Simulation summary

When hexagonal ordered Hf₀.₅Ti₀.₅S₂ (P-6m2) (periodic 1/1 multilayer) is calculated with DFT (LDA) (remark: doubtful: it includes the strain energy of another functional's geometry), the ΔHf is -1.37 eV per atom.

When hexagonal AlSc₂ (P6₃/mmc) is calculated with DFT (LDA), the calculated E_gap is 0.00 eV.